crystal; symmetry; system; theory; remark; result
NdCuS2; P21/c; -; DFT (r2SCAN); 4f moments left out; total magnetic moment per atom 0.00 μ_B/atom
Ba2O4Th; No. 61; (001) slab; DFT (r2SCAN); -; ionisation energy 3.56 eV